Calculated properties

Q: What does transition-state theory on optB88-vdW//r2SCAN+rVV10 (no better than guessing on published processes) give for the initial uptake of HfCl4 after the inhibitor dichlorodimethylsilane (100 Pa; a layer with a one-molecule gap in each cell wherever it stays) on pristine W(110) compared to a-SiO₂ with a surface OH density of 4.1 per nm² (partial pressure of the precursor: 10 Pa) (remark: r2SCAN+rVV10 missed its lab check on sticking probabilities; first steps on ideal surfaces, not a film's selectivity; one patch of a glass that a learned potential made; the slab has a lower form; this approach missed its lab check on selectivity; uptake on W(110) may be too high)?
A: The log10 of the ratio of the uptake rate on W(110) to that on SiO₂ at 150 °C is 0.0, the log10 of the ratio of the uptake rate on W(110) to that on SiO₂ at 250 °C is 0.0 and the log10 of the ratio of the uptake rate on W(110) to that on SiO₂ at 350 °C is 2.0.